Q: What does G0W0@ωB97X-D3(BJ)//ωB97X-D3(BJ) give for gaseous TeCl4 (name: tellurium tetrachloride) (remark: not checked against measurements)?
A: The ionisation energy of occupied level 2, counted from the highest, degenerate levels grouped is 11.3 eV, the ionisation energy of occupied level 3, counted from the highest, degenerate levels grouped is 11.6 eV, the ionisation energy of occupied level 4, counted from the highest, degenerate levels grouped is 12.8 eV, the ionisation energy of occupied level 5, counted from the highest, degenerate levels grouped is 13.0 eV, the ionisation energy of occupied level 6, counted from the highest, degenerate levels grouped is 13.3 eV and the ionisation energy of occupied level 7, counted from the highest, degenerate levels grouped is 15.0 eV.

Task: estimate the DFT-r2SCAN result for F on O's site next to S on O's site in α-quartz SiO2 (P3221) (net spin 1 μB at charge 0 and 0 μB at charge -1, in a metastable form at charge 0) (remark: it has rearranged away from the named sites; one charge is never the lowest (negative U); such values missed their lab check).
Answer: Franck–Condon relaxation energy in charge state 0 after a vertical transition from charge state -1 1.75 eV and Franck–Condon relaxation energy in charge state -1 after a vertical transition from charge state 0 3.23 eV

Task: estimate the DFT-HSE06 result for Se incorporated on the O sublattice in β-Ga2O3 (No. 12) (4-fold Ga-coordinated O site, mean distance 2.01 Å, total magnetic moment 0 μB for q = +6 and 1 μB for q = +5) (remark: it has rearranged away from the named sites; one charge is never the lowest (negative U); an unsure charge correction; the host also self-traps holes; from an extrapolated curve; such barriers missed their lab check, and real ones can be far lower).
Answer: Marcus hole-capture barrier, q = +5 0.08 eV

Task: estimate the r2SCAN ΔSCF on HSE06 geometries result for a Si atom (bonded to 3 O at 1.56 Å; 2.1 Å from the defect's centre; 3.9 Å into the amorphous SiO2 from the interface at the Ga face (0001) of GaN) at an O vacancy (charge +2; 2.5 Å into the amorphous SiO2 from the interface at the Ga face (0001) of GaN) in a stack of SiO2 on the polar faces of GaN (remark: atoms' shifts narrowly missed their lab check; one small model of the interface; a bond of the stack has broken; this charge may be bound only by the small cell; the frozen core made Si's shifts 12% too large in test molecules).
Answer: Si 2p XPS peak shift toward higher binding energy from the average position inside the amorphous SiO2 before the defect is introduced 2.10 eV

Task: estimate the rev-vdW-DF2 result for surface decomposition of Al(CH2CHCH2)Cl* to Al(CH2CHCH2)* + Cl* on the Al termination of Ni2Al3(10-11) (remark: this method missed its lab check).
Answer: barrier height from the adsorbed reactant to the transition state 0.20 eV

Q: What does HSE06 (partly with r2SCAN force constants) + T-matrix give for Ti incorporated on the In sublattice in cubic InP (No. 216) (net charge +1 e) (remark: not checked against measurements; the defect's scattering is probably a little low; a charged defect's resonance can depend on the cell's size)?
A: The first (lowest) phonon-scattering resonance frequency, from phase shifts, whether sharp or broad is 3.0 THz.

Q: What does HSE06 on r2SCAN geometries give for In on Ge's site at the Lomer edge dislocation in Ge (No. 227) (Burgers vector 1/2⟨110⟩, line along ⟨110⟩, glide plane (001), core structure: 5/7 ring, one defect per 16.1 Å of line) (remark: the same calculation in r2SCAN missed its lab check in Si; an electronic state is unsure; the crystal between the cell's cores is strongly sheared)?
A: The defect–dislocation interaction energy at defect charge q = -1, with attraction counted as positive is 1.20 eV.

Task: estimate the r2SCAN on r2SCAN+rVV10 geometries result for a surface Al atom (bonded to 9 Al, and to Co of the adsorbate; 0.1 Å above the adsorbate-free surface's top heavy atom) beside the adsorbed product of the step CoCp2 → Co(C5H5)* + C5H5* on bare Al(111) (coverage 0.91 per nm²) (remark: the product may have lower forms).
Answer: Al Bader charge (ground state) 0.58 e and Bader atomic charge q(Al) in the core-hole final state, hole charge counted -0.88 e

Q: What does HISS give for N on O's site with added H near the interface of amorphous HfO2 on amorphous In2O3 (2.3 Å into the amorphous In2O3 from interface 1) (remark: one site in one model; a metastable level in HSE06; the glass itself may hold the carrier; the passivant doesn't stay bonded at the defect; its depth differs with its charge; the same calculation in HSE06 missed its lab check)?
A: The trap energy E_T − E_V for the +1/0 transition, with respect to the a-In2O3 valence band is 2.14 eV.

Task: estimate the DD-PBE0 result for N on O's site in amorphous Ga-Zn oxide (Ga:Zn = 1:1) (remark: a learned potential made the glass; not checked against measurements, and a related check on crystals missed; a single hole may be bound too weakly).
Answer: standard deviation among sites of the thermodynamic charge transition level (+1/0) 0.43 eV, standard deviation among sites of the thermodynamic charge transition level (0/-1) 0.28 eV, σ[ε(+1/0) − E_V] over sites 0.37 eV and σ[ε(0/-1) − E_V] over sites 0.31 eV

Q: What does DD-PBE0 give for amorphous indium gallium zinc oxide (In:Ga:Zn = 3:1:1 in atomic ratio) with interstitial hydrogen (sample mean, E_F at the conduction-band edge, referenced to ½H2) (remark: a learned potential made the glass; the activation energy is too high, to judge by measurements)?
A: The sum of the lowest formation energy and the long-range migration barrier, charge +1 is 0.32 eV.

Q: What does rev-vdW-DF2 give for F out-diffusion at the stepped Rh(211) surface (1.4 at./nm² of F, subsurface-to-surface migration between the most stable sites, starting depth up to 2.15 Å) (remark: not checked against measurements; a host atom moved far off its site; the saddle leads to a state with a displaced host atom)?
A: The effective barrier for the overall process, ZPE not included is 0.01 eV, the ZPE correction to the activation energy is -0.01 eV and the frequency factor at 300 °C is 4.2e+12 s⁻¹.

Q: What does PBEsol (partly with r2SCAN force constants) + T-matrix and Boltzmann transport give for a Mn interstitial in sapphire (Al2O3) (q = +3, S = 2/2, n_def = 1×10²⁰ cm⁻³, without phonon–carrier scattering, orientational average) (remark: the same calculation in r2SCAN missed its lab check on dopants that give free carriers; the defect's scattering is probably a little low; leaves out scattering by the defect's spin or reorientation)?
A: The lattice thermal conductivity κ_L at 200 K is 43.3 W/(m·K), the lattice thermal conductivity κ_L at 400 K is 19.9 W/(m·K) and the lattice thermal conductivity κ_L at 600 K is 13.7 W/(m·K).

Task: estimate the RPBE on r2SCAN geometries result for Li migration by the vacancy mechanism in RuTi (Pm-3m) (on Ru's site, paired with a vacancy of Ru) (remark: not checked against measurements; an upper bound; activation energies built on it missed their lab check).
Answer: activation energy for migration in three dimensions 3.86 eV and energy of the highest solute–vacancy exchange transition state above the lowest-energy solute–vacancy pair 2.42 eV

Task: estimate the HISS result for oxygen vacancy with incorporated nitrogen near the interface between amorphous HfO2 and the amorphous In3GaZn2O8 beneath it (0.5 angstroms inside the In3GaZn2O8 (amorphous) from interface 2) (remark: one site in one model; a metastable level in HSE06; the glass itself may hold the carrier; the defect moves or rebonds away from this site; includes a wider rearrangement of the stack; the same calculation in HSE06 missed its lab check).
Answer: trap energy E_T − E_V for the +5/+4 transition, with respect to the a-In3GaZn2O8 valence band 2.26 eV

Q: What does r2SCAN+rVV10//rev-vdW-DF2 give for the dissociation of adsorbed SiH2OCH3 to adsorbed CH3O and SiH2 on Si-terminated HfSi(210) (lattice constants b < c < a) (remark: not checked against measurements)?
A: The reaction energy with each species adsorbed separately is 0.03 eV.